Computed values

[r2SCAN+D3(BJ)+SOC] PtSe4 (space group P21/c), sheet, 1 layer (remark: doubtful: it includes the strain energy of another functional's geometry): formation energy = -0.10 eV/atom
[DFT-r2SCAN] Mo5Se8Te2 (space group Cm) (remark: doubtful: it includes the strain energy of another functional's geometry): formation energy = -0.65 eV/atom